DFT results

At the G₀W₀@r2SCAN level, rubidium orthoborate in R-3c (start: r²SCAN, carriers: both) shows a minimum directional hole effective mass (G₀W₀) of 4.35 m0, a one-shot GW effective mass of holes in the heaviest direction of 24.98 m0, a valence-band density of states mass from G₀W₀ of 7.92 m0, an assured hole density-of-states effective mass (G0W0) of 7.92 m0, a G₀W₀ valence-band complexity factor of 1.5 and an assured G₀W₀ valence-band complexity factor of 1.5.